## tetragonal BaSn2Ge2(100) slab (I4/mmm), 4.9 Å thin film
GGA-PBEsol results
surface energy: 0.47 J/m²

## Li2BaSrSb2 (P-3m1), (11-20) surface, 9.7 Å film
r2SCAN+D3(BJ)-ATM results
surface energy: 0.73 J/m²

## monoclinic Sr6TeS4Se (C2/m)
HSE results
atomic volume: 29.7 Å³/atom

## hexagonal ZrIr3B4 (P6_3/m), oxygen dopant on a boron site (6-fold site), site fraction 1/16
r2SCAN+D3(BJ) results
substitution energy: 0.49 eV

## monoclinic GaAlNSb (Cc)
DFT-LDA results
calculated largest spacing between adjacent energy levels near the Fermi level: 0.372 eV
calculated HOMO-LUMO energy gap ΔEHL: 0.372 eV

## orthorhombic CdZn3S2Se2 (Amm2), arsenic dopant on a sulfur site (next to 2 Cd and 2 Zn), As doping level: 12.5%
HSE results
remark: doubtful: the run may have ended in a false, metastable or unconverged electronic or spin state
calculated largest spacing between adjacent energy levels near the Fermi level: 1.601 eV
net spin magnetic moment per cell: 0.000 Bohr magnetons
maximum local spin moment: 0.000 Bohr magnetons

## tetragonal Sc3Ir2Sn (P4/mmm)
r2SCAN+D3(BJ)-ATM results
DOS near EF (about ±0.2 eV): 0.366 states/eV per atom

## Al3As2Sb (P1), neutral As vacancy (site 1 of 4), 24-atom cell
GGA-PBEsol results
average nearest-neighbor outward relaxation at the defect site: -0.121 angstrom
maximum host-atom displacement Δr_max: 0.621 angstrom

## TiMoN2 (P-3m1)
r²SCAN results
unit-cell edge length a: 2.862 angstrom
unit cell dimension c: 5.544 angstrom

## tetragonal Sc5GeTe4(100) slab (I4/m), 18.2 Å thin film
HSE03 results
remark: doubtful: it includes the strain energy of another functional's geometry
surface energy: 0.77 J/m²

## HgS (P42/mnm), (101) surface, 14.4 Å film
HSE results
remark: doubtful: it includes the strain energy of another functional's geometry
surface energy: 0.06 J/m²

## tetragonal In5Sn3 (P4/mmm), silicon dopant on an indium site (site 1 of 3), site fraction 1/20
r2SCAN+SOC results
DOS near EF (about ±0.4 eV): 0.461 states/eV per atom

## tetragonal BeTl2SiTe4(100) slab (I-42m), 12.5 Å thin film
r2SCAN+SOC results
remark: doubtful: it includes the strain energy of another functional's geometry
surface energy: 0.18 J/m²

## MgMnSe2 (P-4m2)
GGA-PBEsol results
calculated electronic band gap: 0.76 eV

## Ba2CN2I2 (C2/m), (010) surface, 7.1 Å film
PET-OMAD-S (machine-learned potential) results
surface energy: 0.24 J/m²

## ZnAl2O4 spinel (Fd-3m), Au substituting for Al, 1 in 16
r²SCAN results
net spin magnetic moment per cell: 2 Bohr magnetons
maximum local spin moment: 0.891 Bohr magnetons

## tetragonal Ru6IrAg (P4/mmm), copper dopant on a silver site, site fraction 1/4
r²SCAN results
unit-cell edge length a: 3.805 angstrom
unit cell dimension c: 7.656 angstrom
mean dopant-site bond length (CN = 12): 2.677 angstrom
relative change in volume per atom: -0.927 %

## monoclinic Y3Cu4Zn2(110) slab (C2/m), 11.6 Å thin film
r²SCAN results
average nearest-neighbor distance: 2.610 angstrom
slab thickness d between the centres of the outermost atoms: 10.41 angstrom
separation of the closest pair of atoms: 2.388 angstrom

## hexagonal ScNiSn(10-10) slab (P-62m), 18.5 Å thin film
r2SCAN+rVV10 results
surface energy: 1.80 J/m²

## Au8Ag3Al2 (Cmmm)
r2SCAN+SOC results
DOS near EF (about ±0.4 eV): 0.291 states/eV per atom

## orthorhombic PdAu2Ag5 (Pbam), neutral palladium-on-gold antisite defect, 32-atom simulation cell, with respect to the elemental phases
PET-MAD-S 1.6 (machine-learned potential) results
defect formation enthalpy ΔHf: 0.07 eV

## Pt9CuZn2 (P4/mmm)
r2SCAN+SOC results
DOS near EF (about ±0.4 eV): 0.741 states/eV per atom

## BaScCuSe3 (P21/m), (010) surface, 4.0 Å film
HSE results
surface energy: 0.41 J/m²

## orthorhombic MoW2O8 (Amm2)
PBEsol+DMFT results
largest lasting magnetic moment of any d shell in the paramagnetic regime: 0.163 Bohr magnetons
largest instantaneous d-electron local moment: 1.593 Bohr magnetons

## orthorhombic Ga2O3(010) slab (Pbcn), 10.0 Å thin film
DFT-LDA results
calculated electronic band gap: 1.03 eV
measured: bulk Ga2O3 (β, C2/m): optical gap 4.55 eV (single crystal, (010) face, UV transmission)

## trigonal CoPdNi4(11-20) slab (P3m1), 7.6 Å thin film
r²SCAN results
E_vac − EF: 4.35 eV

## HfFeRhAl, thin film exposing the (110) face, ~9 Å thick, outermost Al replaced by Ga
HSE12 results
calculated electronic band gap: 0.00 eV

## rhombohedral Y2InP (R-3m)
GGA-PBEsol results
elastic stiffness c13: 45.78 GPa
elastic stiffness c33: 93.43 GPa
elastic stiffness c44: 42.90 GPa
Voigt-Reuss-Hill Poisson ratio ν_VRH: 0.295
longitudinal sound velocity vl (polycrystalline): 4.438 km s⁻¹
transverse sound velocity vt of the polycrystalline aggregate: 2.394 km s⁻¹

## orthorhombic Ba5SbP2 (Fmmm), tellurium dopant on a phosphorus site, site fraction 1/8
HSE results
DOS near EF (about ±0.4 eV): 0.472 states/eV per atom

## cubic TiAl3
r2SCAN-L results
formation enthalpy: -0.41 eV atom⁻¹
measured: TiAl3 (I4/mmm): formation enthalpy -34 kcal/mol

## monoclinic W3VS7Se (Pm), neutral vacancy on the sulfur sublattice (site 2 of 7), 24 atoms per supercell
HSE06+D3(BJ) results
remark: doubtful: the cells may be in different spin or electronic states, so their differences needn't come from the stated change
DOS near EF (about ±0.4 eV): 0.197 states/eV per atom

## triclinic Sc3S4 (P-1), phosphorus dopant on a sulfur site (4-fold site), site fraction 1/16
r²SCAN results
DOS near EF (about ±0.4 eV): 0.269 states/eV per atom